Simulation summary

Within r2SCAN+rVV10, hexagonal Al4AsP3 in P63mc is found to have an atomic volume of 21.0 A^3/atom. hexagonal Sr2LaIn4B4N4 in P-6m2 was studied in r²SCAN, where its atomic volume equals 20.0 A^3/atom. InGaN2 in I-42d was studied in r²SCAN, where its atomic volume equals 13.3 A^3/atom. Within r2SCANh, Ti22Ta2O49 in Pmm2 is found to have an atomic volume of 11.3 A^3/atom. rhombohedral ScIn2W2N4 in R-3m was studied in r2SCAN+rVV10, where its atomic volume equals 13.0 A^3/atom. triclinic In2Ga8As9P in P1 was studied in r2SCAN+rVV10, where its atomic volume equals 23.2 A^3/atom. tetragonal BiScO4 in I41md was studied in r²SCAN, where its atomic volume equals 13.0 A^3/atom. Within r²SCAN, orthorhombic KCuZnTiSe3S in Ama2 is found to have an atomic volume of 25.8 A^3/atom.